First-principles data

crystal & symmetry & case & method & Seebeck coefficient at 600 K and a carrier concentration of 1e+18 cm⁻³ [μV K⁻¹] & Seebeck coefficient at 600 K and a carrier concentration of 1e+19 cm⁻³ [μV K⁻¹] & Seebeck coefficient at 600 K and a carrier concentration of 1e+20 cm⁻³ [μV K⁻¹] & Seebeck coefficient at 600 K and a carrier concentration of 1e+21 cm⁻³ [μV K⁻¹] \\
\hline
Br$_4$Nb & C2/m & conduction-band electrons & HSE06 + SOC & -680 & -482 & -287 & -107 \\